Simulation summary

ZnCrAlS4 (Imma), neutral Al-on-Zn antisite, 28-atom cell by PBEsol (remark: doubtful: the moment doesn't fit the electron count, so bands are partly filled on this k-mesh) => total spin magnetic moment of the cell 11.18 μB, highest spin magnetic moment among all atomic sites 2.621 μB
Sr2SnI6 (R-3m), In substituting for Sn, 1 in 4 by DD-r2SCANH (remark: doubtful) => calculated widest DOS gap near the Fermi level EF 1.202 eV, total spin magnetic moment of the cell 1 μB
AlHfNTi2 (Cmcm, #63) by r2SCAN+SOC => density of states N(E) averaged over approximately EF ± 0.4 eV 0.519 states/eV per atom
Hf2Se4TaTe2 (C2/m, #12), nanosheet, number of layers: 1 by rVV10 => formation enthalpy -0.8 eV per atom
BaGaPd2 (Pmmn, #59), (100) face, 8.7-Å-thick slab by PBEsol => calculated band-gap energy 0.0 eV
GePdS (Pca21, #29), As_Ge, substitution level 1/8 by PBEsol => energy of substitution 0.4 eV
CdF4Rb2 (I4/mmm, #139) by sX-LDA => calculated smallest direct gap 6.956 eV
Mo2TaW5 (I4/mmm, #139), V_Ta (q = 0), periodic cell with 32 atoms by r2SCAN => density of states N(E) averaged over approximately EF ± 0.4 eV 0.500 states/eV per atom
Al2As3Ga4P3 (C2, #5) by PBEsol (remark: doubtful) => static dielectric constant ε0 13
TiV5, (110) thin film, ~14 Å slab cut parallel to the {211} planes of the cubic parent structure by HSE06 => density of states N(E) averaged over approximately EF ± 0.2 eV 0.919 states/eV per atom
MnNi5Pt4 (P4/m, #83), (110) face, 8.4-Å-thick slab by r2SCAN => net magnetic moment μ 1.0 μB/atom
Bi2RuSc6 (P-62m, #189), H_i (q = 0), periodic cell with 27 atoms by r2SCAN => maximum displacement of a host atom from its unrelaxed position 0.328 Å